crystal  case  method  remark  result
bare Ir(111) slab  N atom (in C2H6N; bonded to 2 C, and to 2 Ir of the surface) of the adsorbed product of the step SiMe3* → SiMe2* + Me* (earlier: SiMe3(NMe2) dissociates at its bond to NMe2), coverage 0.98 per nm²  r²SCAN ΔSCF on r²SCAN+rVV10 geometries  its lab check passed, but had no case like this; the product may have lower forms  N 1s XPS peak position on a Fermi-referenced binding-energy scale calibrated with one measured line 398.66 eV
fluorinated (1̄11) surface of monoclinic HfO₂ with 18.3 F atoms per nm²  N atom (bonded to 2 H and C, and to Hf of the surface; donating 2 H bonds to F) of intact adsorbed aniline, coverage 0.76 per nm²  PBEsol ΔSCF on r²SCAN+rVV10 geometries  its lab check passed, but had no case like this; the surface is metastable, as it has a lower form; a bond of the surface opens  N 1s XPS peak position on a binding-energy scale zeroed at the adsorbate-free surface's vacuum level and calibrated with one measured line 406.73 eV
bare W(110)  N atom (bonded to H and 2 C, and to W of the surface) of intact adsorbed imidazole, coverage 0.88 per nm²  RPBE ΔSCF on r²SCAN+rVV10 geometries  its lab check passed, but had no case like this  N 1s XPS peak position on a Fermi-referenced binding-energy scale calibrated with one measured line 399.83 eV
am-SiO₂ with a surface concentration of 4.1 Si-CH₃ moieties per nm²  N atom (in a molecule with no bond to the surface; bonded to C and N) of intact adsorbed 1,2,4-triazole, coverage 0.69 per nm²  HSE06 ΔSCF on r²SCAN+rVV10 geometries  its lab check passed, but had no case like this; one small patch, and a learned potential made the glass  N 1s XPS peak position on a binding-energy scale zeroed at the adsorbate-free surface's vacuum level and calibrated with one measured line 404.10 eV